Calculated properties

r2SCAN run on amorphous indium gallium zinc oxide with an atomic ratio of In:Ga:Zn = 5:1:6, In atom (with a share of the trapped electrons; neighbours O at 2.15, 2.19, 2.30 and 2.46 Å; nearest metal Zn at 2.64 Å; 4.89 Å from the defect) at interstitial H (charge -1; as a hydroxyl; nearest metals Zn at 2.1 Å, In at 2.4 Å, Zn at 2.5 Å, Zn at 2.6 Å and Zn at 2.9 Å) (remark: a learned potential made the glass; the structure isn't a minimum in HSE06; it may ionize in a larger cell; metals trap two of the electrons, and in HSE06 such forms are almost never as stable as charge +1; includes a lasting rearrangement of the glass) finished: gain of s electrons in the atom's sphere (relative to the same atom without the defect) = 0.18
transition-state theory on ωB97M(2)//PBE0-D3(BJ) run on gas-phase reaction TaHCl4 → TaCl3 + HCl (remark: not checked against measurements; the program warned about an electronic state) finished: log10 of the high-pressure rate constant in s⁻¹ (200 °C) = -12.8, log10 of the high-pressure rate constant in s⁻¹ (300 °C) = -8.2, log10 of the high-pressure rate constant in s⁻¹ (400 °C) = -5.0
rev-vdW-DF2 run on subsurface interstitial H under the Ru/Si-terminated CsCl-type RuSi(110) surface, H coverage 9.6 atoms/nm² (7 per cell), most weakly bound atom at its most stable site 2.15–4.3 Å below the surface, the rest staying adsorbed finished: height of H above the clean surface's top atoms = -3.61 Å, distance from H to the nearest Ru = 1.69 Å, distance from H to the nearest Si = 1.82 Å, distance from H to the nearest other H of the layer = 5.29 Å, Bader charge of H = -0.33 e
B2GP-PLYP-D3(BJ)//ωB97X-D3(BJ) run on gaseous SiH2(CF3), name: dihydrido(trifluoromethyl)silicon finished: adiabatic electron affinity = 2.11 eV
LAK on r2SCAN geometries run on amorphous indium gallium zinc oxide with an atomic ratio of In:Ga:Zn = 1:1:2, In atom (with a share of the trapped electrons; neighbours O at 2.13, 2.15, 2.19 and 2.31 Å; nearest metal Zn at 2.72 Å; 4.12 Å from the defect) at interstitial H (charge -1; as a hydroxyl; nearest metals Zn at 2.5 Å, In at 2.6 Å, Zn at 2.6 Å, Zn at 2.9 Å and Zn at 3.0 Å) (remark: such values missed their lab check, which had only other elements; a learned potential made the glass; it may ionize in a larger cell; metals trap two of the electrons, and in HSE06 such forms are almost never as stable as charge +1; includes a lasting rearrangement of the glass) finished: quadrupole coupling C_Q of ¹¹⁵In = -307 MHz, field-gradient asymmetry η = 0.31
r2SCAN with half a core hole run on a-InGaZnO4 at a low density of 4.75 g/cm³, O atom (of those within 4 Å) whose 1s level changes most at an O vacancy (charge 0) (remark: such values missed their lab check; a learned potential made the glass; some sites aren't minima in HSE06; some sites include a lasting rearrangement of the glass) finished: centroid of the O K-edge absorption (over 528 to 548 eV, with 1 eV broadening, calibrated to ZnO's measured peak, mean over 15 sites) = 538.63 eV, centroid of the O K-edge absorption (over 528 to 548 eV, with 1 eV broadening, calibrated to ZnO's measured peak, lowest of 15 sites) = 538.13 eV, centroid of the O K-edge absorption (over 528 to 548 eV, with 1 eV broadening, calibrated to ZnO's measured peak, highest of 15 sites) = 539.23 eV, scatter (1σ) of the centroid of the O K-edge absorption (over 15 sites) = 0.25 eV, centroid of the O K-edge absorption (over 528 to 548 eV, with 1 eV broadening, calibrated to ZnO's measured peak, mean over the 3 sites where it's bonded to 2 In and 1 Ga) = 538.67 eV, centroid of the O K-edge absorption (over 528 to 548 eV, with 1 eV broadening, calibrated to ZnO's measured peak, mean over the 4 sites where it's bonded to 1 In, 1 Ga and 1 Zn) = 538.71 eV
r2SCAN+rVV10 run on CH2-bridged OSG (SiCOH) with CH2 at 25% of the bridging sites (modeled as Si32C16O48H32), one H2O molecule, TS geometry at one supercell's bottleneck, ringed by 7 Si and 7 O atoms and centred 2.32 Å from the nearest atom of the empty host, with a closest H–O contact of 1.78 Å (remark: the glass is a bond-switching model) finished: harmonic wavenumber of the guest with the glass held still (highest mode) = 3780 cm-1, harmonic wavenumber of the guest with the glass held still (2nd highest mode) = 3700 cm-1, harmonic wavenumber of the guest with the glass held still (3rd highest mode) = 1650 cm-1, harmonic wavenumber of the guest with the glass held still (4th highest mode) = 540 cm-1, harmonic wavenumber of the guest with the glass held still (5th highest mode) = 460 cm-1, harmonic wavenumber of the guest with the glass held still (6th highest mode) = 450 cm-1
rev-vdW-DF2 run on substitutional Mg impurity at a lattice site 3.0 Å beneath the (100) surface of Mo (remark: this method missed its lab check on pure metals; reference state: run without spin, though it may be magnetic) finished: segregation energy (from the like site 4.6 Å deep, negative if this site is favored) = -0.57 eV
r2SCAN+rVV10//rev-vdW-DF2 run on CH3* → CH2* + H* on the Si-terminated tetragonal WSi2(112) surface (remark: the same calculation in rev-vdW-DF2 missed its lab check; the surface itself rearranges) finished: activation barrier from the adsorbed reactant = 1.56 eV
r2SCAN ΔSCF on r2SCAN+rVV10 geometries run on bare monoclinic HfO2(-111), surface O atom (bonded to H and 2 Hf; 0.1 Å above the adsorbate-free surface's top heavy atom) beside reacted HBr (split into Br (on Hf) and H (on O)), coverage 0.76 per nm² (remark: its lab check passed, but had no case like this; other products may be lower) finished: core-level O 1s binding energy (from the vacuum level of the adsorbate-free surface, calibrated to one measured line) = 536.99 eV, core-level O 1s binding-energy shift (relative to the substrate's own line) = 1.50 eV, initial-state part of the O 1s shift (relative to the substrate's own line) = 0.42 eV, final-state (screening) part of the O 1s shift (relative to the substrate's own line) = 1.08 eV
ωB97M-V//ωB97X-D3(BJ) run on gas-phase dissociative ionization e⁻ + Ta(NtBu)(OH)3 → Ta(NtBu)(OH)2⁺ + OH + 2 e⁻ (remark: not checked against measurements) finished: thermochemical threshold energy at 0 K = 12.35 eV
HSE06 run on TaRhTe4 in Pmn21, r2SCAN structure, axes a < b < c (remark: without dispersion, so weakly bound layers or chains may lie too far apart; its Fermi surface is small, so slight doping could change this greatly; this method found a gap on its coarse mesh, which may be false) finished: ballistic conductance per area (across the (001) plane) = 0.00882 ×10¹⁵ S/m², ballistic conductance per area (across the (100) plane) = 0.0415 ×10¹⁵ S/m², ballistic conductance per area (across the (010) plane) = 0.00888 ×10¹⁵ S/m², ballistic conductance per area (across the (110) plane) = 0.0399 ×10¹⁵ S/m², ballistic conductance per area (across the (101) plane) = 0.0401 ×10¹⁵ S/m², ballistic conductance per area (across the (011) plane) = 0.00870 ×10¹⁵ S/m²
optB88-vdW//r2SCAN+rVV10 run on Si(100)-2×1:H, with a single H on every dimer atom, reaction Si-H* + HfCpCl3 → Si-Cl* + HfH(C5H5)Cl2 (HfCpCl3 = trichloro(cyclopentadienyl)hafnium), 1.18 nm² surface unit cell (remark: r2SCAN+rVV10 missed its lab check on barriers) finished: activation barrier (from the adsorbed state) = 1.18 eV, transition-state energy (relative to the separated reactants) = 0.55 eV
LAK + Landauer transport run on Cl at the asymmetric 52.2° grain boundary (3 -4 0)/(2 -11 10) (Σ75) in fcc Rh, lowest arrangement found, 3.69 solute atoms per nm² (remark: the same calculation in r2SCAN missed its lab check on pure metals' clean boundaries; the solute changed the boundary's structure) finished: specific resistance added to the clean boundary's = 0.12 fΩ m², specific resistance = 0.522 fΩ m², mean electron reflection probability (incident from the (3 -4 0) grain) = 55.2 %, mean electron reflection probability (incident from the (2 -11 10) grain) = 54.8 %, Landauer conductance per area = 1.053 ×10¹⁵ S/m²
transition-state theory on rev-vdW-DF2//r2SCAN+rVV10 run on amorphous Si3N4 surface with 4.3 NH2 nm⁻² and 4.3 NH nm⁻², MoCl5 adsorbed on a full inhibitor layer of benzotriazole (bound by benzotriazole + NH2* → C6H4N3* + NH3; 3.4 per nm²), less one molecule per cell,, 1.16 nm² surface unit cell, gas-phase pressure of 10 Pa (remark: not checked against measurements; one patch of a glass that a learned potential made; the slab has a lower form; with estimated vibrations) finished: log10 of the equilibrium fractional coverage by the intact molecule, ignoring reactions (400 °C) = -7.3
PBEsol run on Zr3Al3C5 in P6_3/mmc, structure optimized with r2SCAN finished: product ρλ of resistivity and mean free path (constant mean free path, along a) = 22.2 ×10⁻¹⁶ Ω m², product ρλ of resistivity and mean free path (constant mean free path, along c) = 1050 ×10⁻¹⁶ Ω m², product ρλ of resistivity and mean free path (constant mean free path, from the conductivity's mean over directions) = 32.9 ×10⁻¹⁶ Ω m²